Computed values

Within r2SCAN+D3(BJ), ordered NbS1.25Se0.75 in Cm is found to have a ΔE_f of -1.2 eV/atom. Within r²SCAN, Be2MgAs2 in P-3m1 is found to have a ΔE_f of -0.4 eV/atom. Heusler GaRu2Nb in Fm-3m was studied in PET-MAD-S 1.6 (machine-learned potential), where its ΔE_f equals -0.6 eV/atom. Within PBEsol, AlB3N3As in Cm is found to have a ΔE_f of -0.6 eV/atom.